Simulation summary

## polar orthorhombic HfO2 (space group Pca2_1), Hf vacancy (V_Hf), spin-polarized, total moment 1 μB at charge state -1 and 0 μB at charge state -2
DFT-r2SCAN results
remark: this method missed its lab check
transition level above valence band (-1/-2): 1.09 eV
transition level below conduction band (-1/-2): 3.84 eV